trigonal TlGaSeTe (#164), free-standing 2D crystal, 3 layers by PBE+D3(BJ) -> density of electronic states g(E) within roughly 0.2 eV on either side of the Fermi level 0.129 states/eV per atom
RuCoGeSi, (100)-oriented film, about 14 Å thick (on the ordered crystal's own axes) by r2SCAN (remark: doubtful) -> vacuum work function 4.4 eV
monoclinic ScInN$_2$ (#12) by PBE -> directionally averaged hole effective mass (harmonic mean) 0.705 m_e
orthorhombic Hf$_2$ZrNbO$_8$ (#38), neutral missing O atom (VO) (site 2 of 6), 24-atom cell by PBEsol (remark: doubtful) -> density of electronic states g(E) within roughly 0.4 eV on either side of the Fermi level 0.213 states/eV per atom
trigonal Li$_5$Al$_4$(11$\bar{2}$0) (#164), 4.5 Å film by PBE+D3(BJ) -> vacuum work function 3.0 eV
trigonal SnSiGe$_2$ (#156), Ga substituting for Sn (GaSn), 1 in 9 by LDA -> density of electronic states g(E) within roughly 0.4 eV on either side of the Fermi level 0.110 states/eV per atom
Pb2SnSeTe2 (Imm2), (100) surface, 4.4 Å film by PBEsol -> calculated direct band gap 0.763 eV
InAlO3 (R32), neutral O vacancy (2-fold site), 40-atom cell, from the pure elements by revPBE (remark: doubtful: it includes the strain energy of another functional's geometry) -> E$_f$ 4.8 eV